[DFT (LDA)] MoN3Ti2 (#164) (remark: doubtful: it includes the strain energy of another functional's geometry): formation energy from the elements = -1.70 eV atom⁻¹
[DFT-PBEsol] Pd2SiTeY2 (#160): formation energy from the elements = -1.02 eV atom⁻¹
[DFT-PBEsol] AuInNi (#194) (remark: doubtful: it includes the strain energy of another functional's geometry): formation energy from the elements = 0.08 eV atom⁻¹
[PET-OMat-S (machine-learned potential)] NbSn2S3Se3 (P3m1) (remark: doubtful: it includes the strain energy of another functional's geometry): formation energy from the elements = -0.49 eV atom⁻¹
[DFT (LDA)] W2Mo2SSe7 (P3m1): formation energy from the elements = -0.67 eV atom⁻¹
[DFT-r2SCAN] As4MoNb (#8): formation energy from the elements = -0.43 eV atom⁻¹
[DFT-r2SCAN] Bi2SbSe3 (#164): formation energy from the elements = -0.10 eV atom⁻¹
[revPBE] Ru2CoNi (R-3m) (remark: doubtful: it includes the strain energy of another functional's geometry): formation energy from the elements = 0.21 eV atom⁻¹
[MACE-MPA-0 (machine-learned potential)] AuCuFe2Sb2 (#115): formation energy from the elements = 0.19 eV atom⁻¹
[DFT-PBE] SnTe4V (#10) (remark: not the ground state; doubtful: it includes the strain energy of another functional's geometry): formation energy from the elements = -0.18 eV atom⁻¹
[MACE-MPA-0 (machine-learned potential)] CuO3Zn2 (#119): formation energy from the elements = -1.19 eV atom⁻¹
[DFT-PBEsol] InNi2Sb (#51) (remark: doubtful: it includes the strain energy of another functional's geometry): formation energy from the elements = -0.20 eV atom⁻¹